bare Pt(111) surface, one impact of a neutral 6.8 eV Xe atom, 45° off normal, 0 K slab, initial line of flight 0.89 and 1.11 Å from two outermost-layer Pt atoms by r2SCAN molecular dynamics (remark: not checked against measurements; one trajectory, not a mean) → E_kin(reflected Xe) 3.38 eV, kinetic energy of reflected xenon normalised to its impact energy (E/E_0) 49.7 %, outgoing angle of the reflected xenon atom with respect to the surface normal 47 °, lab-frame scattering angle of reflected Xe w.r.t. its incident direction 88 °